| Formula | Symmetry | Case | Functional | Remark | Result |
|---|---|---|---|---|---|
| InPbTe2 | R-3m | - | PET-OMAD-S (machine-learned potential) | without LO-TO splitting | top zone-centre optical mode 112 cm-1 |
| Nb$_{2}$CN | C2/m, No. 12 | (100)-oriented surface, 6.7 Å thick layer | r²SCAN+rVV10 | - | density of electronic states g(E) within roughly 0.2 eV on either side of the Fermi level 0.419 states/eV per atom |
| HfNbZrTiO8 | Pm | - | PBEsol | - | average bond length from Hf to its 7 closest atoms 2.129 Å; average bond length from Nb to its 7 closest atoms 2.089 Å |
| SnZrPbBaO$_{6}$ | F-43m, No. 216 | - | WC | doubtful | directional harmonic mean hole mass ⟨1/m$_{h}$*⟩⁻¹ 1.406 m_e |
| ZnCdLaDy | F-43m, No. 216 | - | LDA | - | ΔE$_{f}$ -0.27 eV per atom |
| Zn$_{5}$MgO$_{6}$ | P31m, No. 157 | - | MACE-MPA-0+D3(BJ) (machine-learned potential) | - | isotropic shear modulus μ (Hill approximation) 39.54 GPa; Hill-averaged Young's modulus 108.3 GPa; elastic stiffness coefficient c$_{11}$ 197.9 GPa; elastic stiffness coefficient c$_{12}$ 120.2 GPa; elastic stiffness coefficient c$_{13}$ 102.8 GPa; elastic stiffness coefficient c$_{33}$ 201.6 GPa |
| delta2-molybdenum mononitride | - | (10-10)-oriented surface, 5.0 Å thick layer | PBE | - | density of electronic states g(E) within roughly 0.2 eV on either side of the Fermi level 0.555 states/eV per atom |
| Ga$_{3}$Co | P4$_{2}$/mnm, No. 136 | (100)-oriented surface, 15.7 Å thick layer | PBE | - | surface energy per unit area 1.46 J/m² |
| Ti$_{2}$HfN$_{3}$ | P-3m1, No. 164 | (10-10)-oriented surface, 10.6 Å thick layer | vdW-DF | - | density of electronic states g(E) within roughly 0.2 eV on either side of the Fermi level 0.448 states/eV per atom |
| rocksalt tin monoarsenide | - | (001)-oriented surface, 14.3 Å thick layer | PBE | - | theoretical bandgap energy 0.00 eV |
| niobium monophosphide | P-6m2, No. 187 | (11-20)-oriented surface, 6.7 Å thick layer | PBE | - | surface energy per unit area 2.30 J/m² |
| Pt$_{4}$SeS$_{7}$ | - | 2D form | PBEsol | doubtful | conduction band minimum below the vacuum level 4.71 eV |
| CuAgCo$_{2}$ | Cm, No. 8 | (010)-oriented surface, 3.9 Å thick layer | vdW-DF-cx | - | density of electronic states g(E) within roughly 0.2 eV on either side of the Fermi level 1.072 states/eV per atom; spin polarization near E$_{F}$ -72.64 %; maximum local spin moment 1.875 μB |
| ScAlN2 | P4/mmm | - | PBE | - | Debye temperature from elastic wave velocities 968.4 K |
| In | Im-3m | Cd substituting for In, 1 in 32 | r2SCAN | doubtful | density of electronic states g(E) within roughly 0.4 eV on either side of the Fermi level 0.475 states/eV per atom |
| cubic indium(III) nitride | - | (110)-oriented surface, 8.8 Å thick layer | PBEsol | - | surface energy per unit area 1.47 J/m² |